First-principles data

Crystal & System & Method & Remark & Result \\
\hline
Na + Ni system (two neutral atoms in free space) & lowest electronic state found, relative to the separated-atom limit & scalar-relativistic ωB97M-V & not checked against measurements & interaction energy (1 Å apart) 47.60 eV; interaction energy (1.1 Å apart) 28.90 eV; interaction energy (1.2 Å apart) 17.75 eV; interaction energy (1.3 Å apart) 11.08 eV; interaction energy (1.4 Å apart) 7.021 eV; interaction energy (1.5 Å apart) 4.465 eV \\
He + Se system (two neutral atoms in free space) & lowest electronic state found, relative to the separated-atom limit & scalar-relativistic CCSD(T) & not checked against measurements & interaction energy (0.3 Å apart) 568.4 eV; interaction energy (0.35 Å apart) 397.3 eV; interaction energy (0.4 Å apart) 289.9 eV; interaction energy (0.45 Å apart) 217.4 eV; interaction energy (0.5 Å apart) 165.2 eV; interaction energy (0.6 Å apart) 96.13 eV \\
an isolated pair of neutral Cr and Bi atoms & lowest electronic state found, relative to the separate atoms & scalar-relativistic ωB97M-V & not checked against measurements; lacks spin-orbit coupling, which matters here & interaction energy (1.1 Å apart) 133.8 eV; interaction energy (1.2 Å apart) 89.89 eV; interaction energy (1.3 Å apart) 59.60 eV; interaction energy (1.4 Å apart) 39.77 eV; interaction energy (1.5 Å apart) 26.44 eV; interaction energy (1.6 Å apart) 17.26 eV \\
Ni + Zn system (two neutral atoms in free space) & lowest electronic state found, relative to the separated-atom limit & scalar-relativistic Hartree-Fock & not checked against measurements & interaction energy (0.6 Å apart) 690.4 eV; interaction energy (0.7 Å apart) 412.2 eV; interaction energy (0.8 Å apart) 250.2 eV; interaction energy (0.9 Å apart) 152.3 eV; interaction energy (1 Å apart) 94.43 eV; interaction energy (1.1 Å apart) 60.86 eV \\
Be + Co system (two neutral atoms in free space) & lowest electronic state found, relative to the separated-atom limit & scalar-relativistic ωB97M-V & not checked against measurements & interaction energy (0.1 Å apart) 7791.2 eV; interaction energy (0.125 Å apart) 5448.6 eV; interaction energy (0.15 Å apart) 3989.4 eV; interaction energy (0.2 Å apart) 2304.5 eV; interaction energy (0.25 Å apart) 1417.6 eV; interaction energy (0.3 Å apart) 918.6 eV \\
H + Mn system (two neutral atoms in free space) & lowest electronic state found, relative to the separated-atom limit & scalar-relativistic Hartree-Fock & not checked against measurements & interaction energy (1.2 Å apart) 1.686 eV; interaction energy (1.3 Å apart) 0.385 eV \\
Rh + Cd system (two neutral atoms in free space) & lowest electronic state found, relative to the separated-atom limit & scalar-relativistic ωB97M-V & not checked against measurements & interaction energy (0.35 Å apart) 8481.6 eV; interaction energy (0.4 Å apart) 5819.7 eV; interaction energy (0.45 Å apart) 4172.1 eV; interaction energy (0.5 Å apart) 3091.6 eV; interaction energy (0.6 Å apart) 1765.9 eV; interaction energy (0.7 Å apart) 1011.5 eV \\
an isolated pair of neutral Ne and Zr atoms & lowest electronic state found, relative to the separate atoms & scalar-relativistic MP2 & not checked against measurements; less sure, as one determinant describes the pair poorly & interaction energy (0.9 Å apart) 102.1 eV; interaction energy (1 Å apart) 66.93 eV \\
P + Ti system (two neutral atoms in free space) & lowest electronic state found, relative to the separated-atom limit & scalar-relativistic ωB97M-V & not checked against measurements & interaction energy (1.6 Å apart) 2.352 eV; interaction energy (1.8 Å apart) -1.123 eV; interaction energy (2 Å apart) -2.135 eV \\
an isolated pair of neutral K and As atoms & lowest electronic state found, relative to the separate atoms & scalar-relativistic PBE0 & not checked against measurements & interaction energy (1.1 Å apart) 74.41 eV; interaction energy (1.2 Å apart) 49.16 eV; interaction energy (1.3 Å apart) 32.60 eV; interaction energy (1.4 Å apart) 21.80 eV; interaction energy (1.5 Å apart) 14.74 eV; interaction energy (1.6 Å apart) 10.09 eV \\
P + Bi system (two neutral atoms in free space) & lowest electronic state found, relative to the separated-atom limit & scalar-relativistic MP2 & not checked against measurements; lacks spin-orbit coupling, which matters here & interaction energy (1 Å apart) 154.8 eV; interaction energy (1.1 Å apart) 101.7 eV; interaction energy (1.2 Å apart) 67.70 eV; interaction energy (1.3 Å apart) 44.91 eV; interaction energy (1.4 Å apart) 29.20 eV; interaction energy (1.5 Å apart) 18.22 eV \\
Ti + Bi system (two neutral atoms in free space) & lowest electronic state found, relative to the separated-atom limit & scalar-relativistic MP2 & not checked against measurements; lacks spin-orbit coupling, which matters here & interaction energy (1.1 Å apart) 134.3 eV; interaction energy (1.2 Å apart) 90.93 eV; interaction energy (1.3 Å apart) 60.83 eV; interaction energy (1.4 Å apart) 40.68 eV; interaction energy (1.5 Å apart) 27.34 eV; interaction energy (1.6 Å apart) 18.25 eV \\
Li + K system (two neutral atoms in free space) & lowest electronic state found, relative to the separated-atom limit & scalar-relativistic LDA & not checked against measurements & interaction energy (2 Å apart) 0.805 eV; interaction energy (2.2 Å apart) 0.238 eV; interaction energy (2.4 Å apart) -0.179 eV; interaction energy (2.6 Å apart) -0.474 eV; interaction energy (2.8 Å apart) -0.664 eV \\
Ti + Rh system (two neutral atoms in free space) & lowest electronic state found, relative to the separated-atom limit & scalar-relativistic ωB97M-V & not checked against measurements & interaction energy (0.6 Å apart) 952.5 eV; interaction energy (0.7 Å apart) 531.2 eV; interaction energy (0.8 Å apart) 298.9 eV; interaction energy (0.9 Å apart) 173.1 eV; interaction energy (1 Å apart) 102.1 eV; interaction energy (1.1 Å apart) 60.09 eV \\
an isolated pair of neutral Tc and Pd atoms & lowest electronic state found, relative to the separate atoms & scalar-relativistic PBE0 & not checked against measurements & interaction energy (0.7 Å apart) 949.8 eV; interaction energy (0.8 Å apart) 549.1 eV; interaction energy (0.9 Å apart) 322.4 eV; interaction energy (1 Å apart) 194.1 eV; interaction energy (1.1 Å apart) 118.5 eV; interaction energy (1.2 Å apart) 72.62 eV \\
an isolated pair of neutral Sc and La atoms & lowest electronic state found, relative to the separate atoms & scalar-relativistic Hartree-Fock & not checked against measurements & interaction energy (1.3 Å apart) 57.74 eV; interaction energy (1.4 Å apart) 40.64 eV; interaction energy (1.5 Å apart) 28.80 eV; interaction energy (1.6 Å apart) 20.42 eV; interaction energy (1.8 Å apart) 10.28 eV; interaction energy (2 Å apart) 5.259 eV \\
Cl + I system (two neutral atoms in free space) & lowest electronic state found, relative to the separated-atom limit & scalar-relativistic CCSD(T) & not checked against measurements & interaction energy (0.4 Å apart) 2967.4 eV; interaction energy (0.45 Å apart) 2161.5 eV; interaction energy (0.5 Å apart) 1625.5 eV; interaction energy (0.6 Å apart) 965.0 eV; interaction energy (0.7 Å apart) 579.7 eV; interaction energy (0.8 Å apart) 366.6 eV \\
an isolated pair of neutral He and Ga atoms & lowest electronic state found, relative to the separate atoms & scalar-relativistic PBE0 & not checked against measurements & interaction energy (0.7 Å apart) 52.47 eV; interaction energy (0.8 Å apart) 32.47 eV; interaction energy (0.9 Å apart) 20.39 eV; interaction energy (1 Å apart) 13.06 eV; interaction energy (1.1 Å apart) 8.569 eV; interaction energy (1.2 Å apart) 5.766 eV \\
H + Nb system (two neutral atoms in free space) & lowest electronic state found, relative to the separated-atom limit & scalar-relativistic Hartree-Fock & not checked against measurements & interaction energy (0.05 Å apart) 7834.1 eV; interaction energy (0.07 Å apart) 4905.8 eV; interaction energy (0.1 Å apart) 2875.5 eV; interaction energy (0.125 Å apart) 1997.9 eV; interaction energy (0.15 Å apart) 1450.7 eV; interaction energy (0.2 Å apart) 843.1 eV \\
an isolated pair of neutral V and W atoms & lowest electronic state found, relative to the separate atoms & scalar-relativistic r²SCAN & not checked against measurements; r2SCAN's free V atom has a configuration that isn't the lowest in CCSD(T); lacks spin-orbit coupling, which matters here & interaction energy (1.6 Å apart) 0.446 eV; interaction energy (1.8 Å apart) -2.222 eV; interaction energy (2 Å apart) -2.597 eV \\
an isolated pair of neutral V and Zr atoms & lowest electronic state found, relative to the separate atoms & scalar-relativistic Hartree-Fock & not checked against measurements & interaction energy (0.6 Å apart) 889.8 eV; interaction energy (0.7 Å apart) 527.6 eV; interaction energy (0.8 Å apart) 310.9 eV; interaction energy (0.9 Å apart) 186.2 eV; interaction energy (1 Å apart) 116.2 eV; interaction energy (1.1 Å apart) 73.03 eV \\
K + Hf system (two neutral atoms in free space) & lowest electronic state found, relative to the separated-atom limit & scalar-relativistic LDA & not checked against measurements; lacks spin-orbit coupling, which matters here & interaction energy (2.8 Å apart) -0.404 eV; interaction energy (3 Å apart) -0.576 eV \\
H + Ne system (two neutral atoms in free space) & lowest electronic state found, relative to the separated-atom limit & scalar-relativistic ωB97M-V & not checked against measurements & interaction energy (2 Å apart) 0.208 eV; interaction energy (2.2 Å apart) 0.120 eV; interaction energy (2.4 Å apart) 0.068 eV \\
F + Ru system (two neutral atoms in free space) & lowest electronic state found, relative to the separated-atom limit & scalar-relativistic MP2 & not checked against measurements & interaction energy (0.3 Å apart) 3035.5 eV; interaction energy (0.35 Å apart) 2066.4 eV; interaction energy (0.4 Å apart) 1465.7 eV; interaction energy (0.45 Å apart) 1070.8 eV; interaction energy (0.5 Å apart) 790.2 eV; interaction energy (0.6 Å apart) 425.3 eV \\
Al + Cd system (two neutral atoms in free space) & lowest electronic state found, relative to the separated-atom limit & scalar-relativistic Hartree-Fock & not checked against measurements & interaction energy (1.8 Å apart) 5.573 eV; interaction energy (2 Å apart) 3.020 eV; interaction energy (2.2 Å apart) 1.514 eV; interaction energy (2.4 Å apart) 0.729 eV; interaction energy (2.6 Å apart) 0.345 eV \\
C + Cd system (two neutral atoms in free space) & lowest electronic state found, relative to the separated-atom limit & scalar-relativistic LDA & not checked against measurements & interaction energy (0.45 Å apart) 817.2 eV; interaction energy (0.5 Å apart) 612.1 eV; interaction energy (0.6 Å apart) 343.1 eV; interaction energy (0.7 Å apart) 194.6 eV; interaction energy (0.8 Å apart) 114.1 eV; interaction energy (0.9 Å apart) 69.30 eV \\
an isolated pair of neutral K and In atoms & lowest electronic state found, relative to the separate atoms & scalar-relativistic MP2 & not checked against measurements & interaction energy (0.3 Å apart) 6462.1 eV; interaction energy (0.35 Å apart) 4360.6 eV; interaction energy (0.4 Å apart) 3061.3 eV; interaction energy (0.45 Å apart) 2223.5 eV; interaction energy (0.5 Å apart) 1659.3 eV; interaction energy (0.6 Å apart) 976.8 eV \\
Ni + As system (two neutral atoms in free space) & lowest electronic state found, relative to the separated-atom limit & scalar-relativistic PBE0 & not checked against measurements & interaction energy (0.6 Å apart) 807.0 eV; interaction energy (0.7 Å apart) 467.7 eV; interaction energy (0.8 Å apart) 277.3 eV; interaction energy (0.9 Å apart) 164.8 eV; interaction energy (1 Å apart) 96.79 eV; interaction energy (1.1 Å apart) 57.49 eV \\
an isolated pair of neutral C and Te atoms & lowest electronic state found, relative to the separate atoms & scalar-relativistic CCSD(T) & not checked against measurements & interaction energy (1.6 Å apart) -2.639 eV; interaction energy (1.8 Å apart) -4.653 eV \\
Mn + I system (two neutral atoms in free space) & lowest electronic state found, relative to the separated-atom limit & scalar-relativistic PBE0 & not checked against measurements & interaction energy (0.7 Å apart) 648.8 eV; interaction energy (0.8 Å apart) 404.1 eV; interaction energy (0.9 Å apart) 260.8 eV; interaction energy (1 Å apart) 169.8 eV; interaction energy (1.1 Å apart) 109.7 eV; interaction energy (1.2 Å apart) 72.44 eV \\
an isolated pair of neutral K and Cr atoms & lowest electronic state found, relative to the separate atoms & scalar-relativistic r²SCAN & not checked against measurements & interaction energy (0.5 Å apart) 909.2 eV; interaction energy (0.6 Å apart) 532.4 eV; interaction energy (0.7 Å apart) 305.6 eV; interaction energy (0.8 Å apart) 179.2 eV; interaction energy (0.9 Å apart) 113.8 eV; interaction energy (1 Å apart) 75.79 eV \\
K + Sc system (two neutral atoms in free space) & lowest electronic state found, relative to the separated-atom limit & scalar-relativistic CCSD(T) & not checked against measurements & interaction energy (2 Å apart) 3.334 eV; interaction energy (2.2 Å apart) 1.976 eV; interaction energy (2.4 Å apart) 1.255 eV; interaction energy (2.6 Å apart) 0.830 eV; interaction energy (2.8 Å apart) 0.573 eV \\